Simulation summary

crystal & system & functional & remark & result \\
\hline
amorphous SiO$_2$ with 4.1 × 10¹⁴ Si-CH$_3$ groups/cm² & etch step (*O)3Si(CH3) + HF(g) + HF(g) → (*O)3SiF + CH4(g) + HF(g) (HF replacing CH3, with a second HF as the proton's relay), initial d(Si-O) = 1.61, 1.64, 1.66 Å and d(Si-C) = 1.84 Å at the reacting Si, 1.84 Å bond broken, cell area 1.45 nm² & HSE06-D3(BJ)//r²SCAN+rVV10 with a CCSD(T) cluster correction & not checked against measurements; may include the release of crowding strain; one patch of a glass that a learned potential made; one site of one small amorphous model & E(separated products) − E(separated reactants) -1.67 eV; reaction energy ΔE$_r$ (free reactants to adsorbed products, desorption excluded) -2.16 eV; energy to remove the two co-adsorbed product molecules to the gas phase 0.49 eV \\
F–P bond scission of PF* to F* + P* over Rh(211) & - & rev-vdW-DF2 & not checked against measurements & reaction energy with each species adsorbed separately 0.00 eV \\
the reaction Ta(NH2)I2* → Ta(NH2)I* + I* on N-terminated ε-TaN(10-11) & - & RPBE//rev-vdW-DF2 & this method puts whole depositions too far uphill & reaction energy with each species adsorbed separately -0.58 eV \\
a-Si$_3$N$_4$ slab terminated by NH$_2$ (4.3 nm⁻²) and NH (4.3 nm⁻²) & reaction [C5H7O2]* + Ru(tmm)(CO)3 → [C5H7O2]Ru(tmm)(CO)2* + CO (Ru(tmm)(CO)3 = tricarbonyl(trimethylenemethane)ruthenium) at a full inhibitor layer of acetylacetone (enol) (bound by Hacac + NH2* → C5H7O2* + NH3; 3.4 per nm²), A = 1.16 nm² per cell & optB88-vdW//r²SCAN+rVV10 & not checked against measurements; its edge-sharing tetrahedra may be unusually reactive; one patch of a glass that a learned potential made; the slab has a lower form & reaction energy from the separated reactants to the adsorbed products 0.45 eV; ΔE, separated reactants → separated products 0.64 eV \\
the reaction Al(N(CH3)2)3* + TiF4* → Al(N(CH3)2)3F* + TiF3* on Al-terminated γ-TiAl(110) & - & optB88-vdW//rev-vdW-DF2 & this method puts whole depositions too far uphill & reaction energy with each species adsorbed separately 0.57 eV \\
bare Mo(110) & reaction MoCl5 → MoCl4* + Cl* at a full inhibitor layer of diethyl disulfide (bound by Et2S2 → 2 C2H5S*; 2.6 per nm²), less one molecule per cell,, 1.54 nm² cell & optB88-vdW//r²SCAN+rVV10 & not checked against measurements; the inhibitors move aside, over an unknown barrier & reaction energy from the separated reactants to the adsorbed products -6.25 eV \\
bare Ru(0001) & reaction Ru(EtCp)(dmpd) → C14H19Ru* + H* (by C-H scission; Ru(EtCp)(dmpd) = (2,4-dimethylpentadienyl)(ethylcyclopentadienyl)ruthenium) at a full inhibitor layer of trimethoxy(propyl)silane (bound by Si(nPr)(OMe)3 → SiC6H15O3* + ½ H2; 1.9 per nm²), 1.57 nm² cell & optB88-vdW//r²SCAN+rVV10 & not checked against measurements; a product has no bond to the surface, and might desorb & reaction energy from the separated reactants to the adsorbed products 0.53 eV \\
Si$_3$H$_8$* → SiH$_3$SiH$_2$* + SiH$_3$* on Ni/Si-terminated NiSi(111) & - & rev-vdW-DF2 & not checked against measurements & reaction energy with each species adsorbed separately -1.43 eV \\
amorphous SiOCN network in which 11% of the atoms are hydrogen (simulation cell Si$_{40}$O$_{40}$N$_{18}$C$_{10}$H$_{14}$) & reaction Si-C + H2 → Si-H + H-C of one molecule with one Si-C bond, one typical site, d(Si–C) = 1.84 Å, ∠Si–C–X = 106°, 113° and 114° to this bond, attacked Si coordination 1 O + 2 N + 1 C, leaving C coordination 2 H + 2 Si & rev-vdW-DF2 on r²SCAN+rVV10 geometries & the same calculation in r2SCAN+rVV10 missed its lab check on reaction energies; the glass is a bond-switching model & product-state energy with the free molecule plus empty glass as the zero of energy (negative = more stable) 1.64 eV \\
reaction Ti(CH3CH(CH3)O)2* → Ti(CH3CH(CH3)O)* + CH3CH(CH3)O* on Si-terminated C49-TiSi2(021) (axes a < c < b) & - & rev-vdW-DF2 & this method puts whole depositions too far uphill; the surface itself rearranges & reaction energy with each species adsorbed separately -0.22 eV \\
reaction Al(CH3CH(CH2)CH3)2(acac)* → Al(CH3CH(CH2)CH3)(acac)* + CH3CH(CH2)CH3* on Al-terminated θ-CuAl2(001) & acac: acetylacetonate & RPBE//rev-vdW-DF2 & this method puts whole depositions too far uphill & reaction energy with each species adsorbed separately -0.65 eV \\
elementary step NH* + O* → OH* + N* on NiSi$_2$(111) with Si termination & - & RPBE//rev-vdW-DF2 & not checked against measurements & reaction energy with each species adsorbed separately -0.09 eV \\
clean TiN(100) surface & reaction Ru(chd)(CO)3 → Ru(chd)(CO)2* + CO* (Ru(chd)(CO)3 = tricarbonyl(1,3-cyclohexadiene)ruthenium) at a full inhibitor layer of bis(dimethylamino)dimethylsilane (bound by SiMe2(NMe2)2 → SiC4H12N* + C2H6N*; 1.1 per nm²), less one molecule per cell,, A = 1.78 nm² per cell & r²SCAN+rVV10 & not checked against measurements & reaction energy from the separated reactants to the adsorbed products -0.56 eV \\
Si(001)-(2×1):H & reaction H* + H* → H2(g) (recombinative desorption) at neighbouring atoms of two dimers in one row (Si-H and Si-H), A = 2.36 nm² per surface cell & RPBE//r²SCAN+rVV10 & not checked against measurements & ΔE to the non-interacting products (reaction energy) 2.09 eV; reaction energy to the adsorbed products, before desorption 2.11 eV; energy required to desorb the gaseous product -0.02 eV \\
amorphous HfO$_2$ with 6.7 OH/nm² & reaction Si(nPr)(OMe)3 → Si(nPr)(OMe)2* + OMe* (with further changes of bonds; Si(nPr)(OMe)3 = trimethoxy(propyl)silane), A = 1.19 nm² per cell & HSE06-D3(BJ)//r²SCAN+rVV10 & not checked against measurements; one patch of a glass that a learned potential made; other bonds change too & reaction energy from the separated reactants to the adsorbed products -1.99 eV \\
the reaction H2* → 2 H* on Al-terminated RuAl(100) precovered with 7.4 Al per nm² & 1.07 nm² cell & optB88-vdW//rev-vdW-DF2 & not checked against measurements; a stray imaginary mode, so a lower structure may lie near & reaction energy with each species adsorbed separately 0.08 eV \\